Calculated properties

| formula | symmetry | system | theory | remark | result |
|---|---|---|---|---|---|
| Heusler ScPd2Sn | Fm-3m | r2SCAN structure | PBEsol + Boltzmann transport with a constant mean free path | the same calculation in r2SCAN missed its lab check | apparent carrier concentration from the magnitude of the mean Hall coefficient at 295 K 1.59 ×10²² cm⁻³; Hall mobility per nanometre of carrier mean free path (T = 295 K) 2.79 cm² V⁻¹ s⁻¹ |
| Hf2Zn | I4/mmm | r2SCAN structure | HSE06 + Boltzmann transport with a constant mean free path | the same calculation in r2SCAN missed its lab check | apparent carrier concentration from the magnitude of the mean Hall coefficient at 295 K 2.81 ×10²² cm⁻³; Hall mobility per nanometre of carrier mean free path (T = 295 K) 1.69 cm² V⁻¹ s⁻¹ |
| La3Sn7 | Cmmm | r2SCAN structure, axes a < c < b | LAK + Boltzmann transport with a constant mean free path | the same calculation in r2SCAN missed its lab check | apparent carrier concentration from the magnitude of the mean Hall coefficient at 295 K 3.91 ×10²² cm⁻³; Hall mobility per nanometre of carrier mean free path (T = 295 K) 0.673 cm² V⁻¹ s⁻¹ |
| Hf3As2 | Pnma | r²SCAN geometry, b < c < a setting | LAK + Boltzmann transport with a constant mean free path | the same calculation in r2SCAN missed its lab check | apparent carrier concentration from the magnitude of the mean Hall coefficient at 295 K 0.618 ×10²² cm⁻³; Hall mobility per nanometre of carrier mean free path (T = 295 K) 3.11 cm² V⁻¹ s⁻¹ |
| Ti4P3 | I-43d | r2SCAN structure | HSE06 + Boltzmann transport with a constant mean free path | the same calculation in r2SCAN missed its lab check | apparent carrier concentration from the magnitude of the mean Hall coefficient at 295 K 1.97 ×10²² cm⁻³; Hall mobility per nanometre of carrier mean free path (T = 295 K) 1.92 cm² V⁻¹ s⁻¹ |
| CoHf2P | P2_1/m | crystal structure from r2SCAN, cell edges b, a, c in order of increasing length | PBEsol + Boltzmann transport with a constant mean free path | the same calculation in r2SCAN missed its lab check | apparent carrier concentration from the magnitude of the mean Hall coefficient at 295 K 12.3 ×10²² cm⁻³; Hall mobility per nanometre of carrier mean free path (T = 295 K) 0.346 cm² V⁻¹ s⁻¹ |
| Al4Pt4Ba3 | Cmcm | crystal structure from r2SCAN, cell edges b, a, c in order of increasing length | r2SCAN + Boltzmann transport with a constant mean free path | this method missed its lab check; the bands' parts of the mean Hall coefficient nearly cancel, so unequal scattering could change even its sign | apparent carrier concentration from the magnitude of the mean Hall coefficient at 295 K 1.74 ×10²² cm⁻³; Hall mobility per nanometre of carrier mean free path (T = 295 K) 1.28 cm² V⁻¹ s⁻¹ |
| AlAu2 | Pnma | crystal structure from r2SCAN, cell edges b, a, c in order of increasing length | HSE06 + Boltzmann transport with a constant mean free path | the same calculation in r2SCAN missed its lab check | apparent carrier concentration from the magnitude of the mean Hall coefficient at 295 K 2.40 ×10²² cm⁻³; Hall mobility per nanometre of carrier mean free path (T = 295 K) 1.75 cm² V⁻¹ s⁻¹ |
| RhLaGe2 | Cmcm | relaxed using the r2SCAN functional, c the shortest axis and b the longest | PBEsol + Boltzmann transport with a constant mean free path | the same calculation in r2SCAN missed its lab check; so anisotropic that a polycrystal's value can lie far from the mean | apparent carrier concentration from the magnitude of the mean Hall coefficient at 295 K 3.13 ×10²² cm⁻³; Hall mobility per nanometre of carrier mean free path (T = 295 K) 1.36 cm² V⁻¹ s⁻¹ |
| GaPtZr | P-62c | at the r2SCAN equilibrium geometry | HSE06 + Boltzmann transport with a constant mean free path | the same calculation in r2SCAN missed its lab check; so anisotropic that a polycrystal's value can lie far from the mean | apparent carrier concentration from the magnitude of the mean Hall coefficient at 295 K 0.499 ×10²² cm⁻³; Hall mobility per nanometre of carrier mean free path (T = 295 K) 2.81 cm² V⁻¹ s⁻¹ |
| fcc La | Fm-3m | r2SCAN structure | r2SCAN with spin–orbit coupling + Boltzmann transport with a constant mean free path | the same calculation in r2SCAN missed its lab check; the structure isn't fully relaxed; the lattice has imaginary phonons at 295 K in one or more functionals | apparent carrier concentration from the magnitude of the mean Hall coefficient at 295 K 102 ×10²² cm⁻³; Hall mobility per nanometre of carrier mean free path (T = 295 K) 0.0755 cm² V⁻¹ s⁻¹ |
| Nb3PbS6 | P6_3/mcm | at the r2SCAN equilibrium geometry | LAK + Boltzmann transport with a constant mean free path | the same calculation in r2SCAN missed its lab check; so anisotropic that a polycrystal's value can lie far from the mean; numerically unsure, as it hardly conducts in one direction | apparent carrier concentration from the magnitude of the mean Hall coefficient at 295 K 0.564 ×10²² cm⁻³ |
| NiLaPO | P4/nmm | at the r2SCAN equilibrium geometry | r2SCAN with spin–orbit coupling + Boltzmann transport with a constant mean free path | the same calculation in r2SCAN missed its lab check; so anisotropic that a polycrystal's value can lie far from the mean; numerically unsure, as it hardly conducts in one direction | apparent carrier concentration from the magnitude of the mean Hall coefficient at 295 K 15.7 ×10²² cm⁻³ |
| Nb2B3 | Cmcm | relaxed using the r2SCAN functional, c the shortest axis and b the longest | r2SCAN with spin–orbit coupling + Boltzmann transport with a constant mean free path | the same calculation in r2SCAN missed its lab check | apparent carrier concentration from the magnitude of the mean Hall coefficient at 295 K 13.9 ×10²² cm⁻³; Hall mobility per nanometre of carrier mean free path (T = 295 K) 0.414 cm² V⁻¹ s⁻¹ |
| L12 scandium trialuminide | - | at the r2SCAN equilibrium geometry | PBEsol + Boltzmann transport with a constant mean free path | the same calculation in r2SCAN missed its lab check | apparent carrier concentration from the magnitude of the mean Hall coefficient at 295 K 19.7 ×10²² cm⁻³; Hall mobility per nanometre of carrier mean free path (T = 295 K) 0.242 cm² V⁻¹ s⁻¹ |
| PdNbSi | Pnma | crystal structure from r2SCAN, cell edges b, a, c in order of increasing length | PBEsol + Boltzmann transport with a constant mean free path | the same calculation in r2SCAN missed its lab check | apparent carrier concentration from the magnitude of the mean Hall coefficient at 295 K 2.08 ×10²² cm⁻³; Hall mobility per nanometre of carrier mean free path (T = 295 K) 1.60 cm² V⁻¹ s⁻¹ |